Computed values

Calculations on Pt4PdMo (C2/m, No. 12) with r²SCAN yield a colour CIELAB (L*) of 87, a colour CIELAB (a*) of -2, a colour CIELAB (b*) of 0.00 and a colour CIELAB (C*) of 2.

Calculations on GaAu2RhBa8 (Cmmm, No. 65) with r²SCAN yield a colour CIELAB (L*) of 79, a colour CIELAB (a*) of 1, a colour CIELAB (b*) of 12 and a colour CIELAB (C*) of 12.

Calculations on MoRh2O6 (P42/mnm, No. 136) with r²SCAN yield a colour CIELAB (L*) of 70, a colour CIELAB (a*) of 5, a colour CIELAB (b*) of 13 and a colour CIELAB (C*) of 14.

Calculations on ordered Ta0.5Nb0.5P (Imm2, No. 44) with r²SCAN yield a colour CIELAB (L*) of 75, a colour CIELAB (a*) of -1, a colour CIELAB (b*) of 4 and a colour CIELAB (C*) of 4.